Simulation summary

MS-B86bl gives hexagonal BaSi2 (space group P6/mmm, No. 191) (-3% biaxial strain parallel to (11-20)) (remark: doubtful) an energy relative to the unstrained cell of 14.53 meV/atom. DFT-LDA predicts that trigonal W3MoS4Te4 (space group P3m1, No. 156) (-3% biaxial strain parallel to (0001)) has an energy relative to the unstrained cell of 29.52 meV/atom and a mean in-plane stress, positive in tension of -7.930 GPa. MS0 predicts that cubic Na2PdH6 (space group Fm-3m, No. 225) (uniaxial ε_[001] = +3%, ε⊥ = 0) has an energy relative to the unstrained cell of 1.197 meV/atom and a uniaxial stress, positive in tension of 1.549 GPa. r2SCAN meta-GGA predicts that rhombohedral BaTiO3 (+1% biaxial strain parallel to (10-10)) has an energy relative to the unstrained cell of 1.356 meV/atom and a mean in-plane stress, positive in tension of 1.970 GPa. r2SCAN meta-GGA gives orthorhombic AlBN2 (space group Pmn21, No. 31) (+3% biaxial strain parallel to (100)) an energy relative to the unstrained cell of 27.85 meV/atom and a mean in-plane stress, positive in tension of 18.22 GPa. SevenNet-l3i5 (machine-learned potential) predicts that monoclinic Mg2HfO4 (space group C2/m, No. 12) (-0.75% biaxial strain parallel to (100)) has an energy relative to the unstrained cell of 1.110 meV/atom and a mean in-plane stress, positive in tension of -1.819 GPa. rVV10 gives monoclinic ScSeF (space group C2/m, No. 12) (+0.75% biaxial strain parallel to (001)) an energy relative to the unstrained cell of 0.723 meV/atom and a mean in-plane stress, positive in tension of 0.842 GPa. TM gives tetragonal WO3 (space group P-421m, No. 113) (-0.75% biaxial strain parallel to (100)) (remark: doubtful: the cells may differ in a second way, such as a distortion that only some of them made, so their differences needn't come from the stated change) an energy relative to the unstrained cell of -3.939 meV/atom. SevenNet-0 (machine-learned potential) gives trigonal CsRb3K2As2 (space group P3m1, No. 156) (uniaxial [0001] strain of +2%) an energy relative to the unstrained cell of 0.656 meV/atom and a uniaxial stress, positive in tension of 0.229 GPa. PET-OMat-S (machine-learned potential) predicts that rhombohedral La2AsTe (space group R-3m, No. 166) (+0.5% biaxial strain parallel to (11-20)) has an energy relative to the unstrained cell of 0.537 meV/atom and a mean in-plane stress, positive in tension of 0.533 GPa. PET-OMat-S (machine-learned potential) predicts that orthorhombic CdSiPBi (space group I212121, No. 24) (uniaxial ε_[010] = +2.4%, ε⊥ = 0) has an energy relative to the unstrained cell of 3.349 meV/atom and a uniaxial stress, positive in tension of 1.602 GPa. r2SCAN meta-GGA predicts that rhombohedral Cs2RbMg3H9 (space group R-3m, No. 166) (uniaxial ε_[11-20] = -3%, ε⊥ = 0) has an energy relative to the unstrained cell of 2.500 meV/atom and a uniaxial stress, positive in tension of -1.707 GPa. SevenNet-l3i5 (machine-learned potential) gives trigonal SrMn2Sb2 (space group P-3m1, No. 164) (+2% biaxial strain parallel to (0001), zero out-of-plane strain) (remark: not the ground state) an energy relative to the unstrained cell of 5.430 meV/atom and a mean in-plane stress, positive in tension of 1.477 GPa. PET-OMat-S+D3(BJ) (machine-learned potential) predicts that trigonal HfTi2SiC4 (space group P3m1, No. 156) (-0.8% biaxial strain parallel to (0001)) has an energy relative to the unstrained cell of 0.891 meV/atom and a mean in-plane stress, positive in tension of -1.449 GPa. PBEsol+U gives trigonal MgCdZnO3 (space group P3m1, No. 156) (-0.5% biaxial strain parallel to (0001)) an energy relative to the unstrained cell of 0.671 meV/atom and a mean in-plane stress, positive in tension of -0.934 GPa. GGA-PBEsol predicts that zincblende Si0.5Ge0.5 (+3% shear deformation between [001] and [110]) has an energy relative to the unstrained cell of 4.161 meV/atom and a shear stress of 2.094 GPa. GGA-PBEsol gives gray antimony (Sb) (+0.5% biaxial strain parallel to (11-20)) an energy relative to the unstrained cell of 0.339 meV/atom and a mean in-plane stress, positive in tension of 0.417 GPa. GGA-PBEsol gives α-SrSiO3 (+1.6% biaxial strain parallel to (100), zero out-of-plane strain) an energy relative to the unstrained cell of 4.375 meV/atom and a mean in-plane stress, positive in tension of 2.849 GPa. r2SCAN meta-GGA predicts that A-type Y2O3 (uniaxial [1-100] strain of +2.25%) has an energy relative to the unstrained cell of 1.612 meV/atom and a uniaxial stress, positive in tension of 1.586 GPa. CHGNet 0.3.0 (machine-learned potential) predicts that orthorhombic BaPbLu4O8 (space group Amm2, No. 38) (+3% biaxial strain parallel to (001)) has an energy relative to the unstrained cell of 13.41 meV/atom and a mean in-plane stress, positive in tension of 4.597 GPa. OFR2 gives SiSn (space group Pmma) (+3.6% biaxial strain in the (001) plane) an energy relative to the unstrained cell of 21.41 meV/atom and a mean in-plane stress, positive in tension of 3.445 GPa. SevenNet-l3i5+D3(BJ) (machine-learned potential) predicts that HgMg3Te4 (space group Amm2) (+1% uniaxial strain along [001]) has an energy relative to the unstrained cell of 0.179 meV/atom and a uniaxial stress, positive in tension of 0.173 GPa. PET-OMAD-S+D3(BJ) (machine-learned potential) predicts that Rb2TeS2 (space group Cmc21) (+3% biaxial strain in the (001) plane) has an energy relative to the unstrained cell of 7.762 meV/atom and a mean in-plane stress, positive in tension of 1.364 GPa. r2SCAN meta-GGA gives BaSrPb4Te6 (space group C2/m) (-3.6% uniaxial strain along [010], other dimensions held) an energy relative to the unstrained cell of 10.62 meV/atom and a uniaxial stress, positive in tension of -2.633 GPa. optB88-vdW predicts that rhombohedral ordered GaTe0.5Se0.5 (space group R3m, No. 160) (+3% biaxial strain parallel to (0001)) has an energy relative to the unstrained cell of 12.06 meV/atom and a mean in-plane stress, positive in tension of 2.146 GPa. MS1 predicts that ilmenite-type ZnSiO3 (space group R-3, No. 148) (uniaxial [1-100] strain of -1.5%) (remark: doubtful: the cell isn't fully relaxed) has an energy relative to the unstrained cell of 2.261 meV/atom and a uniaxial stress, positive in tension of -4.866 GPa. PET-OMat-S+D3(BJ) (machine-learned potential) predicts that orthorhombic Al4P2AsSb (space group Amm2, No. 38) (+1.5% biaxial strain parallel to (001), zero out-of-plane strain) has an energy relative to the unstrained cell of 5.165 meV/atom and a mean in-plane stress, positive in tension of 2.330 GPa. r2SCAN+rVV10 predicts that PtSnSeS2 (space group C2/m) (-1.5% biaxial strain in the (010) plane) has an energy relative to the unstrained cell of 1.634 meV/atom and a mean in-plane stress, positive in tension of -0.741 GPa. GGA-PBEsol gives trigonal Cd2Zn4S3Se3 (space group P3m1, No. 156) (+1% biaxial strain parallel to (10-10), zero out-of-plane strain) an energy relative to the unstrained cell of 2.068 meV/atom and a mean in-plane stress, positive in tension of 1.444 GPa. PET-MAD-S 1.6 (machine-learned potential) gives wurtzite ZnTe (-0.75% biaxial strain parallel to (10-10)) an energy relative to the unstrained cell of 0.880 meV/atom and a mean in-plane stress, positive in tension of -0.679 GPa. HSE06 hybrid DFT predicts that tetragonal ZrS (space group P4/nmm, No. 129) (+2% biaxial strain parallel to (001), zero out-of-plane strain) has an energy relative to the unstrained cell of 14.41 meV/atom and a mean in-plane stress, positive in tension of 5.678 GPa. BLYP gives rhombohedral YAl3O6 (space group R3, No. 146) (uniaxial [0001] strain of +0.75%) an energy relative to the unstrained cell of 0.423 meV/atom and a uniaxial stress, positive in tension of 1.890 GPa.